Calculated properties

- PdAu3 in I4/mmm, (110)-oriented surface: r2SCAN surface energy 1.2 J m⁻²
- Y2TeSe in R3m, (01-15)-oriented surface: r2SCAN surface energy 0.7 J m⁻²
- SrAlSi5O2N7 in P1, (010)-oriented surface: r2SCAN (remark: may be polar) surface energy 2.1 J m⁻²
- mercury ferrite in Fd-3m, (210)-oriented surface: r2SCAN (remark: may be polar) surface energy 0.9 J m⁻²